* the reaction Ru(tmm)(CO)2* → Ru(CO)2* + tmm* on Ru(10-11), tmm: trimethylenemethane: optB88-vdW//rev-vdW-DF2 (remark: this method puts whole depositions too far uphill) ΔEr (each adsorbed species calculated separately) -0.34 eV